At the r2SCAN+U level, BiMg30FeO32 in P4/mmm shows a volume per atom of 10 Å³ per atom.

At the r2SCAN+rVV10 level, TlInPaBr6 in P-31c shows an average Bader volume per Tl atom of 33.7 Å^3, an average Bader volume per In atom of 32.0 Å^3, an average Bader volume per Pa atom of 20.9 Å^3 and an average Bader volume per Br atom of 41.7 Å^3.